Relaxed structures from a DFT study of P substituting for Cu at the coincidence interface of Al-terminated θ-CuAl2(001) with Ta-terminated WC-type TaN(0001)

They can include metastable forms and reference structures, such as a clean host or a free molecule. Learned potentials proposed many of the starting structures, and made any amorphous part.

A periodic cell (Al62Cu30N45PTa60), relaxed in r2SCAN with the first 48 atoms held:
198
Lattice="6.0007 6.0007 0 -12.0015 6.0007 0 -0.9272 -0.064 23.9931" pbc="T T T"
Cu -1.676 2.666 0.045
Cu 0.016 4.354 0.049
Al -8.408 5.082 0.227
Al -3.831 6.52 0.214
Al -1 6.489 0.239
Al 1.745 6.916 0.224
Al -7.107 9.763 0.186
Al -3.812 3.678 0.258
Al -6.543 7.135 0.324
Al -4.467 9.224 0.326
Al 0.644 2.031 0.43
Al 2.367 4.183 0.426
Al 4.484 6.301 0.42
Al -0.233 8.9 1.346
N -9.531 5.256 20.32
N -7.523 7.259 20.347
N -5.535 9.249 20.348
N -1.137 2.862 20.418
N -3.934 3.651 20.368
N -6.737 4.447 20.389
N 0.883 4.844 20.41
N -1.928 5.659 20.368
N -12.331 6.046 20.366
N -4.745 6.469 20.356
N 2.879 6.842 20.411
N 0.071 7.654 20.395
N -10.321 8.055 20.365
N -2.721 8.462 20.39
N -8.333 10.058 20.376
Ta -4.314 2.047 21.843
Ta -5.137 4.861 21.806
Ta -7.973 5.676 21.791
Ta -0.339 6.023 21.839
Ta -10.721 6.429 21.774
Ta -3.154 6.846 21.805
Ta -8.712 8.436 21.81
Ta -3.969 9.682 21.793
Ta -6.727 10.421 21.815
Ta -1.525 1.22 21.89
Ta 0.488 3.234 21.888
Ta -2.366 4.076 21.852
Ta 2.478 5.23 21.939
Ta -5.948 7.657 21.87
Ta -1.124 8.832 21.93
Cu -6.841 4.748 23.86
Cu -3.059 8.53 23.858
Cu -11.805 5.641 23.961
Cu -9.945 7.494 23.956
Cu -8.266 8.454 1.94
Cu -5.837 10.921 1.922
Cu -2.891 2.01 1.962
Cu 0.549 5.548 1.997
Cu -5.416 5.348 2.067
Cu -2.661 8.092 2.085
Al -1.418 4.014 2.43
Al -9.746 6.362 2.522
Al -0.63 1.221 3.004
Al 1.403 3.269 2.994
Al -7.798 4.408 3.246
Al -4.611 9.192 3.248
Al 4.232 4.366 3.267
Al -3.343 6.029 3.32
Al -6.548 7.258 3.286
Al -4.64 3.22 3.353
Al 2.379 6.177 3.402
Al -0.606 7.298 3.427
Cu -5.604 11.251 4.249
Cu -2.62 2.264 4.322
Cu -8.689 8.134 4.263
Cu 0.25 5.187 4.376
Cu -5.63 5.259 4.432
Cu -2.637 8.25 4.483
Al -0.591 3.127 5.376
Al -10.72 7.24 5.388
Al -6.707 9.198 5.403
Al 4.254 6.142 5.474
Al -6.614 3.221 5.601
Al 2.261 4.184 5.568
Al -3.582 4.285 5.563
Al -7.76 6.113 5.608
Al 1.232 7.22 5.649
Al -4.693 7.355 5.576
Al -3.674 10.264 5.661
Al -1.766 6.237 5.77
Cu -2.688 2.182 6.686
Cu -8.812 8.169 6.693
Cu -5.736 11.342 6.66
Cu -5.566 5.291 6.79
Cu 0.227 5.202 6.873
Cu -2.628 8.355 6.953
Cu -5.327 9.019 7.391
Al -7.774 10.149 7.805
Al -4.978 2.909 7.862
P -0.825 3.198 7.966
Al -9.681 6.139 7.953
Al -6.815 7.121 8.047
Al -7.441 4.295 8.057
Al -2.811 4.77 8.122
Al -1.04 0.761 8.203
Al 2.111 6.198 8.199
Al 1.543 3.526 8.279
Al -1.006 6.964 8.333
Al -4.092 7.183 8.453
Cu -2.832 2.351 9.021
Cu -3.592 9.704 8.956
Cu -5.711 10.912 9.025
Cu -5.262 5.065 9.125
Cu -8.71 8.171 9.123
Al -1.175 2.876 10.847
Al -3.904 3.666 10.812
Al -6.842 4.428 10.849
Al 0.929 4.892 10.791
Al -9.582 5.336 10.825
Al -1.883 5.724 10.796
Al 0.076 7.653 10.803
Al -5.428 9.24 10.827
Al -8.245 10.046 10.766
Al -0.329 0.157 10.938
Al 1.649 2.076 10.863
Al -4.711 6.516 10.94
Al 2.876 6.878 10.877
Al -7.433 7.177 10.855
Al -2.688 8.412 10.859
Ta -4.316 2.053 13.11
Ta 0.495 3.256 13.114
Ta -2.305 4.061 13.113
Ta -5.105 4.847 13.139
Ta 2.503 5.243 13.097
Ta -7.908 5.652 13.104
Ta -0.295 6.046 13.123
Ta -10.699 6.452 13.132
Ta -3.093 6.843 13.131
Ta -5.907 7.661 13.118
Ta -8.703 8.458 13.132
Ta -1.101 8.847 13.12
Ta -3.895 9.651 13.146
Ta -6.696 10.451 13.128
Ta -1.514 1.255 13.152
N -1.12 2.867 14.591
N -3.916 3.657 14.589
N -6.72 4.457 14.588
N 0.892 4.855 14.584
N -9.515 5.263 14.59
N -1.908 5.66 14.593
N -12.32 6.062 14.597
N -4.718 6.462 14.591
N 2.877 6.858 14.592
N -7.517 7.261 14.584
N 0.082 7.655 14.592
N -10.321 8.072 14.59
N -2.711 8.456 14.593
N -5.516 9.264 14.592
N -8.318 10.063 14.587
Ta -1.519 1.256 16.039
Ta -4.316 2.052 16.033
Ta 0.483 3.257 16.034
Ta -2.316 4.054 16.033
Ta -5.115 4.852 16.028
Ta 2.483 5.255 16.034
Ta -7.915 5.655 16.022
Ta -0.313 6.054 16.034
Ta -10.719 6.459 16.027
Ta -3.113 6.853 16.032
Ta -5.915 7.654 16.025
Ta -8.718 8.458 16.025
Ta -1.114 8.852 16.033
Ta -3.914 9.654 16.025
Ta -6.718 10.458 16.027
N -1.123 2.857 17.495
N -3.922 3.652 17.486
N -6.722 4.452 17.48
N 0.879 4.856 17.495
N -9.523 5.257 17.468
N -1.919 5.655 17.487
N -12.329 6.06 17.48
N -4.723 6.456 17.478
N 2.877 6.855 17.496
N -7.522 7.257 17.471
N 0.079 7.654 17.492
N -10.327 8.063 17.479
N -2.717 8.455 17.482
N -5.524 9.257 17.473
N -8.328 10.061 17.482
Ta -4.324 2.048 18.948
Ta -2.323 4.051 18.944
Ta -5.125 4.85 18.931
Ta -7.922 5.65 18.916
Ta -0.32 6.052 18.948
Ta -10.727 6.455 18.915
Ta -3.121 6.853 18.931
Ta -5.924 7.653 18.925
Ta -8.725 8.455 18.925
Ta -3.921 9.651 18.917
Ta -6.726 10.454 18.927
Ta -1.525 1.254 18.957
Ta 0.475 3.253 18.955
Ta 2.476 5.253 18.958
Ta -1.122 8.851 18.953

A periodic cell (Al62Cu30N45PTa60), relaxed in r2SCAN with the first 48 atoms held:
198
Lattice="6.0007 6.0007 0 -12.0015 6.0007 0 -0.9272 -0.064 23.9931" pbc="T T T"
Cu -1.676 2.666 0.045
Cu 0.016 4.354 0.049
Al -8.408 5.082 0.227
Al -3.831 6.52 0.214
Al -1 6.489 0.239
Al 1.745 6.916 0.224
Al -7.107 9.763 0.186
Al -3.812 3.678 0.258
Al -6.543 7.135 0.324
Al -4.467 9.224 0.326
Al 0.644 2.031 0.43
Al 2.367 4.183 0.426
Al 4.484 6.301 0.42
Al -0.233 8.9 1.346
N -9.531 5.256 20.32
N -7.523 7.259 20.347
N -5.535 9.249 20.348
N -1.137 2.862 20.418
N -3.934 3.651 20.368
N -6.737 4.447 20.389
N 0.883 4.844 20.41
N -1.928 5.659 20.368
N -12.331 6.046 20.366
N -4.745 6.469 20.356
N 2.879 6.842 20.411
N 0.071 7.654 20.395
N -10.321 8.055 20.365
N -2.721 8.462 20.39
N -8.333 10.058 20.376
Ta -4.314 2.047 21.843
Ta -5.137 4.861 21.806
Ta -7.973 5.676 21.791
Ta -0.339 6.023 21.839
Ta -10.721 6.429 21.774
Ta -3.154 6.846 21.805
Ta -8.712 8.436 21.81
Ta -3.969 9.682 21.793
Ta -6.727 10.421 21.815
Ta -1.525 1.22 21.89
Ta 0.488 3.234 21.888
Ta -2.366 4.076 21.852
Ta 2.478 5.23 21.939
Ta -5.948 7.657 21.87
Ta -1.124 8.832 21.93
Cu -6.841 4.748 23.86
Cu -3.059 8.53 23.858
Cu -11.805 5.641 23.961
Cu -9.945 7.494 23.956
Cu -8.247 8.474 1.934
Cu -5.815 10.943 1.926
Cu -2.855 2.05 2.006
Cu 0.597 5.566 1.975
Cu -5.37 5.352 2.068
Cu -2.648 8.09 2.077
Al -1.384 4.046 2.394
Al -9.711 6.386 2.512
Al -0.625 1.28 3.038
Al 1.424 3.251 2.977
Al -7.763 4.425 3.238
Al 4.248 4.428 3.237
Al -4.553 9.257 3.246
Al -3.301 6.015 3.333
Al -6.508 7.296 3.262
Al -4.601 3.232 3.373
Al 2.398 6.231 3.422
Al -0.549 7.318 3.424
Cu -5.522 11.354 4.242
Cu 0.244 5.133 4.294
Cu -8.627 8.182 4.253
Cu -5.607 5.291 4.431
Cu -2.619 2.249 4.472
Cu -2.608 8.277 4.458
Al -6.606 9.328 5.357
Al 2.39 4.286 5.451
Al 4.396 6.27 5.53
Al -10.631 7.339 5.458
Al -4.685 7.413 5.525
Al -0.608 3.13 5.63
Al -6.587 3.251 5.563
Al -3.559 4.26 5.589
Al -7.705 6.149 5.611
Al -1.763 6.228 5.664
Al 1.298 7.238 5.709
Al -3.621 10.286 5.692
Cu -8.574 8.298 6.649
Cu 0.236 5.186 6.662
Cu -5.627 11.393 6.672
Cu -5.492 5.352 6.793
Cu -2.596 8.343 6.927
Cu -2.643 2.329 7.024
Cu -5.356 9.015 7.423
Al 1.465 3.263 7.823
Al -5.096 2.833 7.886
Al -7.691 10.369 7.858
Al -7.463 4.355 7.983
Al -9.559 6.275 7.97
Al -6.806 7.089 8.142
Al -0.363 1.35 8.184
Al -3.034 4.546 8.216
Al -1.364 6.764 8.33
Al -4.115 7.124 8.416
P 3.389 6.528 8.53
Al 1.12 6.111 8.594
Cu -0.676 4.051 8.683
Cu -3.547 9.644 8.95
Cu -5.503 11.037 9
Cu -5.305 4.98 9.144
Cu -8.664 8.38 9.092
Al -1.125 2.856 10.82
Al -3.992 3.647 10.832
Al -6.914 4.398 10.832
Al -9.605 5.286 10.836
Al -1.905 5.586 10.809
Al 0.033 7.547 10.789
Al -10.341 8.046 10.841
Al -2.688 8.298 10.826
Al -5.48 9.243 10.771
Al -8.323 10.062 10.825
Al -0.347 0.164 10.908
Al 0.817 4.802 10.866
Al -4.769 6.492 10.931
Al 2.829 6.832 10.851
Al -7.517 7.206 10.864
Ta -1.531 1.251 13.124
Ta -4.342 2.033 13.099
Ta 0.486 3.234 13.12
Ta -2.329 4.034 13.11
Ta -5.139 4.832 13.142
Ta 2.479 5.241 13.112
Ta -7.925 5.638 13.102
Ta -0.328 6.022 13.13
Ta -10.709 6.443 13.131
Ta -3.128 6.821 13.129
Ta -5.932 7.655 13.107
Ta -1.124 8.822 13.11
Ta -3.915 9.632 13.132
Ta -6.716 10.449 13.116
Ta -8.715 8.446 13.154
N -1.134 2.852 14.591
N -3.941 3.643 14.583
N -6.743 4.442 14.587
N 0.873 4.846 14.593
N -9.531 5.248 14.585
N -1.934 5.642 14.593
N -12.336 6.059 14.586
N -4.74 6.451 14.59
N 2.864 6.851 14.587
N -7.53 7.249 14.587
N 0.068 7.645 14.588
N -10.331 8.057 14.597
N -2.726 8.44 14.587
N -5.531 9.258 14.584
N -8.332 10.059 14.591
Ta -1.531 1.249 16.035
Ta -4.331 2.043 16.031
Ta 0.47 3.249 16.037
Ta -2.331 4.043 16.031
Ta -5.131 4.842 16.027
Ta 2.471 5.249 16.036
Ta -7.928 5.645 16.02
Ta -0.327 6.043 16.035
Ta -10.731 6.45 16.024
Ta -3.129 6.842 16.028
Ta -5.928 7.647 16.022
Ta -8.728 8.45 16.029
Ta -1.128 8.841 16.029
Ta -3.927 9.645 16.02
Ta -6.73 10.452 16.023
N -1.132 2.851 17.495
N -3.932 3.646 17.485
N -6.732 4.444 17.48
N 0.87 4.85 17.497
N -9.531 5.25 17.466
N -1.93 5.648 17.486
N -12.337 6.055 17.478
N -4.733 6.45 17.477
N 2.869 6.85 17.495
N -7.53 7.251 17.471
N 0.07 7.648 17.491
N -10.335 8.057 17.48
N -2.727 8.448 17.48
N -5.532 9.251 17.471
N -8.335 10.057 17.482
Ta -4.329 2.045 18.947
Ta -2.328 4.048 18.942
Ta -5.13 4.847 18.93
Ta -7.926 5.647 18.915
Ta -0.325 6.049 18.947
Ta -10.731 6.452 18.914
Ta -3.126 6.85 18.93
Ta -5.928 7.65 18.924
Ta -8.729 8.452 18.926
Ta -3.925 9.648 18.916
Ta -6.73 10.451 18.925
Ta -1.53 1.251 18.956
Ta 0.47 3.25 18.956
Ta 2.472 5.25 18.958
Ta -1.127 8.848 18.952

A periodic cell (Al62Cu30N45PTa60), relaxed in r2SCAN with the first 48 atoms held:
198
Lattice="6.0007 6.0007 0 -12.0015 6.0007 0 -0.9272 -0.064 23.9931" pbc="T T T"
Cu -1.676 2.666 0.045
Cu 0.016 4.354 0.049
Al -8.408 5.082 0.227
Al -3.831 6.52 0.214
Al -1 6.489 0.239
Al 1.745 6.916 0.224
Al -7.107 9.763 0.186
Al -3.812 3.678 0.258
Al -6.543 7.135 0.324
Al -4.467 9.224 0.326
Al 0.644 2.031 0.43
Al 2.367 4.183 0.426
Al 4.484 6.301 0.42
Al -0.233 8.9 1.346
N -9.531 5.256 20.32
N -7.523 7.259 20.347
N -5.535 9.249 20.348
N -1.137 2.862 20.418
N -3.934 3.651 20.368
N -6.737 4.447 20.389
N 0.883 4.844 20.41
N -1.928 5.659 20.368
N -12.331 6.046 20.366
N -4.745 6.469 20.356
N 2.879 6.842 20.411
N 0.071 7.654 20.395
N -10.321 8.055 20.365
N -2.721 8.462 20.39
N -8.333 10.058 20.376
Ta -4.314 2.047 21.843
Ta -5.137 4.861 21.806
Ta -7.973 5.676 21.791
Ta -0.339 6.023 21.839
Ta -10.721 6.429 21.774
Ta -3.154 6.846 21.805
Ta -8.712 8.436 21.81
Ta -3.969 9.682 21.793
Ta -6.727 10.421 21.815
Ta -1.525 1.22 21.89
Ta 0.488 3.234 21.888
Ta -2.366 4.076 21.852
Ta 2.478 5.23 21.939
Ta -5.948 7.657 21.87
Ta -1.124 8.832 21.93
Cu -6.841 4.748 23.86
Cu -3.059 8.53 23.858
Cu -11.805 5.641 23.961
Cu -9.945 7.494 23.956
Cu -8.231 8.46 1.938
Cu -5.798 10.915 1.928
Cu -2.862 2.046 1.951
Cu 0.613 5.556 1.955
Cu -5.346 5.351 2.056
Cu -2.614 8.087 2.085
Al -1.367 4.04 2.446
Al -9.685 6.359 2.514
Al -0.573 1.224 2.982
Al 1.46 3.23 2.994
Al -7.719 4.426 3.246
Al -4.597 3.236 3.339
Al -3.28 6.038 3.323
Al 2.481 6.191 3.338
Al -6.454 7.288 3.263
Al -4.524 9.218 3.259
Al -7.696 10.373 3.28
Al -0.537 7.305 3.402
Cu -5.506 11.29 4.247
Cu -2.532 2.28 4.306
Cu 0.375 5.201 4.273
Cu -8.582 8.14 4.258
Cu -5.565 5.288 4.425
Cu -2.554 8.27 4.485
Al -0.453 3.131 5.331
Al -10.568 7.238 5.412
Al -6.567 9.233 5.397
Al 2.471 4.246 5.487
Al -3.472 4.306 5.492
Al 4.416 6.263 5.514
Al -6.519 3.25 5.574
Al -7.632 6.121 5.625
Al 1.387 7.308 5.555
Al -4.605 7.36 5.57
Al -1.68 6.248 5.696
Al -3.576 10.258 5.69
Cu 0.357 5.192 6.588
Cu -2.494 2.369 6.694
Cu -8.604 8.221 6.661
Cu -5.605 11.333 6.662
Cu -5.378 5.269 6.807
Cu -2.507 8.325 6.954
Cu -5.272 8.977 7.425
Al 1.251 2.937 7.793
Al -4.958 2.793 7.921
Al -9.524 6.172 7.943
Al 2.629 6.245 7.852
Al -7.615 10.195 7.881
Al -7.365 4.325 7.997
Al -2.839 4.622 8.118
Al -6.754 7.091 8.144
Al -0.659 1.083 8.197
Al -1.05 6.836 8.393
Al -4.008 7.11 8.447
P 0.724 5.124 8.732
Cu -3.482 9.652 8.934
Cu -2.695 2.313 9.003
Cu -5.519 10.977 9.004
Cu -8.71 8.287 9.088
Cu -5.236 5.004 9.153
Al 1.618 2.033 10.826
Al -1.157 2.797 10.849
Al -3.886 3.587 10.787
Al -6.886 4.411 10.829
Al -9.593 5.284 10.833
Al -1.934 5.692 10.847
Al -0.005 7.656 10.848
Al -5.476 9.247 10.806
Al -8.315 10.045 10.804
Al -0.363 0.092 10.928
Al -4.745 6.513 10.934
Al 2.884 6.845 10.865
Al -7.498 7.193 10.854
Al -2.716 8.376 10.883
Al 0.824 4.837 10.99
Ta -4.337 2.036 13.112
Ta 0.478 3.227 13.127
Ta -2.322 4.043 13.118
Ta -5.128 4.832 13.132
Ta 2.482 5.235 13.116
Ta -7.925 5.642 13.103
Ta -0.33 6.041 13.147
Ta -10.717 6.435 13.13
Ta -3.121 6.83 13.148
Ta -5.931 7.649 13.113
Ta -8.724 8.443 13.148
Ta -1.125 8.84 13.135
Ta -3.918 9.636 13.148
Ta -6.719 10.433 13.132
Ta -1.527 1.236 13.156
N -1.135 2.852 14.601
N -3.933 3.645 14.588
N -6.734 4.451 14.591
N 0.873 4.844 14.596
N -9.53 5.251 14.591
N -1.93 5.65 14.605
N -12.331 6.046 14.599
N -4.739 6.448 14.594
N 2.862 6.848 14.598
N -7.532 7.25 14.588
N 0.063 7.649 14.602
N -10.338 8.056 14.597
N -2.729 8.447 14.602
N -5.533 9.252 14.595
N -8.337 10.055 14.596
Ta -1.531 1.247 16.043
Ta -4.329 2.044 16.036
Ta 0.47 3.248 16.042
Ta -2.329 4.044 16.037
Ta -5.128 4.843 16.029
Ta 2.47 5.248 16.041
Ta -7.928 5.646 16.023
Ta -0.327 6.045 16.044
Ta -10.731 6.449 16.029
Ta -3.128 6.844 16.038
Ta -5.928 7.646 16.026
Ta -8.73 8.449 16.03
Ta -1.126 8.845 16.039
Ta -3.927 9.646 16.028
Ta -6.731 10.449 16.031
N -1.133 2.851 17.499
N -3.931 3.647 17.489
N -6.731 4.446 17.483
N 0.87 4.85 17.501
N -9.531 5.251 17.47
N -1.929 5.649 17.492
N -12.338 6.054 17.483
N -4.733 6.45 17.481
N 2.868 6.85 17.5
N -7.531 7.251 17.473
N 0.07 7.65 17.496
N -10.335 8.056 17.482
N -2.726 8.45 17.486
N -5.533 9.251 17.475
N -8.336 10.056 17.486
Ta -4.329 2.045 18.95
Ta -2.328 4.048 18.945
Ta -5.129 4.847 18.932
Ta -7.926 5.647 18.917
Ta -10.731 6.452 18.916
Ta -3.126 6.85 18.933
Ta -5.928 7.65 18.926
Ta -8.729 8.452 18.927
Ta -3.925 9.648 18.919
Ta -6.731 10.451 18.928
Ta -1.53 1.251 18.959
Ta 0.47 3.25 18.958
Ta 2.472 5.25 18.961
Ta -0.325 6.049 18.951
Ta -1.126 8.848 18.956

A slab (Al62Cu30N45PTa60), relaxed in r2SCAN with the first 48 atoms held:
198
Lattice="6.0007 6.0007 0 -12.0015 6.0007 0 0 0 35.52" pbc="T T F"
N 1.68 2.054 13.746
N -9.531 5.256 13.701
N -1.928 5.659 13.749
N 5.671 6.046 13.747
N -4.745 6.469 13.737
N -7.523 7.259 13.728
N -5.535 9.249 13.729
N -1.137 2.862 13.8
N -3.934 3.651 13.75
N 3.668 4.057 13.757
N -6.737 4.447 13.77
N 0.883 4.844 13.791
N 2.879 6.842 13.792
N 0.071 7.654 13.776
N -2.721 8.462 13.771
Ta -2.366 4.076 15.233
Ta -5.137 4.861 15.187
Ta -7.973 5.676 15.172
Ta -0.339 6.023 15.22
Ta -10.721 6.429 15.155
Ta -3.154 6.846 15.186
Ta 1.687 8.048 15.224
Ta -8.712 8.436 15.191
Ta -3.969 9.682 15.174
Ta -6.727 10.421 15.196
Ta -1.525 1.22 15.271
Ta 0.488 3.234 15.269
Ta 2.478 5.23 15.32
Ta -5.948 7.657 15.251
Ta -1.124 8.832 15.311
Cu -6.841 4.748 17.242
Cu -3.059 8.53 17.239
Cu -9.945 7.494 17.337
Cu -5.804 11.642 17.342
Cu -2.603 2.602 17.419
Cu -0.912 4.29 17.423
Al -4.739 3.614 17.632
Al -9.335 5.018 17.601
Al -1.927 6.425 17.613
Al -4.758 6.456 17.589
Al 0.818 6.852 17.598
Al -8.035 9.699 17.561
Al -7.471 7.071 17.698
Al -5.394 9.16 17.7
Al -0.283 1.967 17.804
Al 1.44 4.119 17.8
Al 3.557 6.237 17.795
Al -1.16 8.836 18.72
Ta -1.534 1.257 6.513
Ta 0.467 3.257 6.513
Ta -2.331 4.054 6.514
Ta -5.13 4.853 6.507
Ta 2.467 5.257 6.514
Ta -7.932 5.655 6.5
Ta -0.33 6.055 6.515
Ta -10.735 6.457 6.503
Ta -3.13 6.854 6.507
Ta -5.932 7.655 6.5
Ta 1.67 8.055 6.515
Ta -8.734 8.458 6.504
Ta -1.129 8.854 6.508
Ta -3.931 9.655 6.5
Ta -6.734 10.458 6.504
N 1.665 2.059 7.98
N -1.133 2.856 7.989
N -3.932 3.654 7.987
N 3.666 4.058 7.981
N -6.732 4.454 7.979
N 0.868 4.856 7.99
N -9.534 5.257 7.973
N -1.931 5.655 7.987
N 5.665 6.058 7.98
N -4.732 6.455 7.978
N 2.868 6.856 7.99
N -7.534 7.257 7.973
N 0.069 7.655 7.988
N -2.731 8.455 7.979
N -5.534 9.258 7.973
Ta -1.528 1.251 9.416
Ta 0.472 3.252 9.415
Ta -2.326 4.049 9.414
Ta -5.126 4.849 9.405
Ta 2.473 5.251 9.417
Ta -7.927 5.65 9.396
Ta -0.326 6.05 9.416
Ta -10.729 6.452 9.398
Ta -3.125 6.85 9.405
Ta -5.927 7.65 9.397
Ta 1.674 8.05 9.416
Ta -8.729 8.452 9.401
Ta -1.125 8.849 9.409
Ta -3.926 9.65 9.396
Ta -6.729 10.452 9.401
N -9.531 5.253 10.846
N 1.668 2.058 10.859
N -1.13 2.853 10.879
N -3.93 3.651 10.87
N 3.667 4.057 10.863
N -6.73 4.449 10.861
N 0.871 4.853 10.88
N -1.928 5.653 10.87
N 5.666 6.056 10.86
N -4.731 6.454 10.858
N 2.871 6.853 10.88
N -7.53 7.255 10.851
N 0.071 7.653 10.875
N -2.726 8.453 10.861
N -5.531 9.254 10.851
Ta -1.529 1.252 12.337
Ta 0.471 3.251 12.337
Ta -2.327 4.05 12.325
Ta -5.129 4.849 12.31
Ta 2.473 5.251 12.34
Ta -7.926 5.649 12.295
Ta -0.324 6.051 12.329
Ta -10.73 6.453 12.293
Ta -3.125 6.852 12.31
Ta -5.928 7.651 12.303
Ta 1.673 8.048 12.329
Ta -8.728 8.453 12.305
Ta -1.126 8.85 12.333
Ta -3.925 9.65 12.295
Ta -6.73 10.452 12.305
Cu -3.786 1.995 19.34
Cu -9.167 8.386 19.324
Cu -6.745 10.851 19.306
Cu -0.343 5.462 19.351
Cu -6.356 5.269 19.468
Cu -3.563 8.022 19.463
Al -2.298 3.966 19.87
Al -10.64 6.295 19.884
Al -1.512 1.161 20.374
Al 0.515 3.179 20.392
Al -5.47 9.172 20.636
Al -5.532 3.157 20.73
Al -8.669 4.341 20.651
Al 3.368 4.282 20.679
Al -4.263 5.972 20.693
Al 1.543 6.108 20.682
Al -7.41 7.212 20.672
Al -1.477 7.23 20.75
Cu -9.548 8.053 21.65
Cu -6.443 11.238 21.635
Cu -3.468 2.193 21.701
Cu -0.558 5.137 21.724
Cu -6.513 5.19 21.852
Cu -3.505 8.211 21.866
Al 0.407 1.249 22.825
Al -7.524 9.155 22.822
Al -1.478 3.159 22.918
Al 1.487 4.146 22.869
Al -4.399 4.251 22.889
Al 3.432 6.127 22.871
Al -2.555 6.161 22.946
Al 0.454 7.161 22.917
Al -8.596 6.049 23.025
Al -5.582 7.295 22.954
Al -1.45 9.115 23.025
Al -4.535 10.168 23.094
Cu -6.567 11.262 24.047
Cu -3.532 2.196 24.076
Cu -9.553 8.109 24.106
Cu -0.566 5.231 24.243
Cu -6.378 5.18 24.25
Cu -3.564 8.181 24.374
Cu -6.15 8.955 24.905
Al 0.497 3.105 25.137
Al 3.53 4.035 25.242
Al 1.642 5.874 25.24
Al -10.52 6.107 25.231
Al -1.515 1.149 25.305
Al -8.393 4.218 25.314
Al -0.215 7.919 25.433
Cu -1.99 3.611 25.537
Al -7.754 7.034 25.467
Al -4.433 4.178 25.587
Al -2.469 6.228 25.606
Al -5.079 6.815 25.723
Cu -3.728 1.942 26.412
Cu -6.438 11.055 26.459
Al -4.487 9.235 26.718
Cu -6.491 5.135 26.803
Cu -9.638 7.882 26.938
Al -0.588 4.915 27.057
Al 1.97 4.226 27.485
Al -0.05 2.228 27.59
Al -7.344 9.045 27.598
Al -5.406 3.235 27.947
Al 3.791 6.451 27.885
Al -1.51 7.363 27.898
Al -10.544 5.726 27.991
Al -2.268 9.87 28.024
Al -2.493 3.173 28.13
Al -3.615 5.562 28.057
Al 1.096 6.644 28.087
Al -8.001 6.506 28.203
Al -5.497 7.242 28.407
P -6.661 10.996 28.881
